Computed values

pair of neutral Tc and Bi atoms in vacuum, lowest electronic state found, relative to the separate atoms
functional: scalar-relativistic LDA
remark: not checked against measurements; lacks spin-orbit coupling, which matters here
pair interaction energy at an interatomic distance of 2 Å: -0.125 eV
pair interaction energy at an interatomic distance of 2.2 Å: -2.761 eV
pair interaction energy at an interatomic distance of 2.4 Å: -3.396 eV

pair of neutral Sr and Sn atoms in vacuum, lowest electronic state found, relative to the separate atoms
functional: scalar-relativistic PBE0
remark: not checked against measurements
pair interaction energy at an interatomic distance of 1.3 Å: 72.65 eV
pair interaction energy at an interatomic distance of 1.4 Å: 50.36 eV
pair interaction energy at an interatomic distance of 1.5 Å: 34.98 eV
pair interaction energy at an interatomic distance of 1.6 Å: 24.33 eV
pair interaction energy at an interatomic distance of 1.8 Å: 11.83 eV
pair interaction energy at an interatomic distance of 2 Å: 5.773 eV

pair of neutral Cl and Cd atoms in vacuum, lowest electronic state found, relative to the separate atoms
functional: scalar-relativistic CCSD(T)
remark: not checked against measurements
pair interaction energy at an interatomic distance of 1.4 Å: 22.30 eV
pair interaction energy at an interatomic distance of 1.5 Å: 14.02 eV
pair interaction energy at an interatomic distance of 1.6 Å: 8.356 eV
pair interaction energy at an interatomic distance of 1.8 Å: 1.973 eV
pair interaction energy at an interatomic distance of 2 Å: -0.715 eV
pair interaction energy at an interatomic distance of 2.2 Å: -1.639 eV

pair of neutral Ar and Pb atoms in vacuum, lowest electronic state found, relative to the separate atoms
functional: scalar-relativistic PBE0
remark: not checked against measurements; lacks spin-orbit coupling, which matters here
pair interaction energy at an interatomic distance of 1 Å: 182.0 eV
pair interaction energy at an interatomic distance of 1.1 Å: 123.1 eV
pair interaction energy at an interatomic distance of 1.2 Å: 84.54 eV
pair interaction energy at an interatomic distance of 1.3 Å: 58.46 eV
pair interaction energy at an interatomic distance of 1.4 Å: 40.55 eV
pair interaction energy at an interatomic distance of 1.5 Å: 28.16 eV

pair of neutral F and Na atoms in vacuum, lowest electronic state found, relative to the separate atoms
functional: scalar-relativistic Hartree-Fock
remark: not checked against measurements
pair interaction energy at an interatomic distance of 0.8 Å: 59.86 eV
pair interaction energy at an interatomic distance of 0.9 Å: 43.56 eV
pair interaction energy at an interatomic distance of 1 Å: 28.55 eV
pair interaction energy at an interatomic distance of 1.1 Å: 18.27 eV
pair interaction energy at an interatomic distance of 1.2 Å: 10.19 eV
pair interaction energy at an interatomic distance of 1.3 Å: 4.720 eV

an isolated pair of neutral Au and Bi atoms, lowest electronic state found, relative to the separate atoms
functional: scalar-relativistic PBE0
remark: not checked against measurements; lacks spin-orbit coupling, which matters here
pair interaction energy at an interatomic distance of 1.2 Å: 171.9 eV
pair interaction energy at an interatomic distance of 1.3 Å: 112.2 eV
pair interaction energy at an interatomic distance of 1.4 Å: 72.41 eV
pair interaction energy at an interatomic distance of 1.5 Å: 46.16 eV
pair interaction energy at an interatomic distance of 1.6 Å: 29.01 eV
pair interaction energy at an interatomic distance of 1.8 Å: 10.41 eV

pair of neutral Kr and Hf atoms in vacuum, lowest electronic state found, relative to the separate atoms
functional: scalar-relativistic r²SCAN
remark: not checked against measurements; lacks spin-orbit coupling, which matters here
pair interaction energy at an interatomic distance of 1.1 Å: 141.9 eV
pair interaction energy at an interatomic distance of 1.2 Å: 94.89 eV
pair interaction energy at an interatomic distance of 1.3 Å: 63.79 eV
pair interaction energy at an interatomic distance of 1.4 Å: 43.45 eV
pair interaction energy at an interatomic distance of 1.5 Å: 29.86 eV
pair interaction energy at an interatomic distance of 1.6 Å: 20.64 eV

an isolated pair of neutral O and Ca atoms, lowest electronic state found, relative to the separate atoms
functional: scalar-relativistic PBE0
remark: not checked against measurements
pair interaction energy at an interatomic distance of 1.4 Å: -0.793 eV
pair interaction energy at an interatomic distance of 1.5 Å: -2.651 eV

pair of neutral N and Cd atoms in vacuum, lowest electronic state found, relative to the separate atoms
functional: scalar-relativistic r²SCAN
remark: not checked against measurements
pair interaction energy at an interatomic distance of 0.15 Å: 10999.6 eV
pair interaction energy at an interatomic distance of 0.2 Å: 6428.1 eV
pair interaction energy at an interatomic distance of 0.25 Å: 4005.7 eV
pair interaction energy at an interatomic distance of 0.3 Å: 2617.7 eV
pair interaction energy at an interatomic distance of 0.35 Å: 1793.8 eV
pair interaction energy at an interatomic distance of 0.4 Å: 1282.5 eV

pair of neutral C and Rb atoms in vacuum, lowest electronic state found, relative to the separate atoms
functional: scalar-relativistic PBE0
remark: not checked against measurements
pair interaction energy at an interatomic distance of 1.5 Å: 4.614 eV
pair interaction energy at an interatomic distance of 1.6 Å: 2.941 eV
pair interaction energy at an interatomic distance of 1.8 Å: 0.990 eV
pair interaction energy at an interatomic distance of 2 Å: -0.652 eV
pair interaction energy at an interatomic distance of 2.2 Å: -1.658 eV

pair of neutral Br and Rb atoms in vacuum, lowest electronic state found, relative to the separate atoms
functional: scalar-relativistic LDA
remark: not checked against measurements
pair interaction energy at an interatomic distance of 0.3 Å: 8265.1 eV
pair interaction energy at an interatomic distance of 0.35 Å: 5589.2 eV
pair interaction energy at an interatomic distance of 0.4 Å: 3873.1 eV
pair interaction energy at an interatomic distance of 0.45 Å: 2773.5 eV
pair interaction energy at an interatomic distance of 0.5 Å: 2060.7 eV
pair interaction energy at an interatomic distance of 0.6 Å: 1131.0 eV

pair of neutral P and Ba atoms in vacuum, lowest electronic state found, relative to the separate atoms
functional: scalar-relativistic MP2
remark: not checked against measurements
pair interaction energy at an interatomic distance of 1 Å: 164.1 eV
pair interaction energy at an interatomic distance of 1.1 Å: 113.8 eV
pair interaction energy at an interatomic distance of 1.2 Å: 78.24 eV
pair interaction energy at an interatomic distance of 1.3 Å: 52.95 eV
pair interaction energy at an interatomic distance of 1.4 Å: 35.20 eV
pair interaction energy at an interatomic distance of 1.5 Å: 23.18 eV